When CaSc₂Ru [P4/mmm] is calculated with LAK, the calculated bandgap energy is 0.00 eV. We ran SevenNet-l3i5 (machine-learned potential) on TiOs₂Sn [Fm3̄m] and found that its Hill shear modulus is 30.18 GPa, its E_Hill is 87.05 GPa, its elastic modulus C11 is 263.1 GPa, its elastic modulus C12 is 244.8 GPa, its elastic modulus C44 is 63.31 GPa and its Voigt-Reuss-Hill Poisson ratio ν_VRH is 0.442.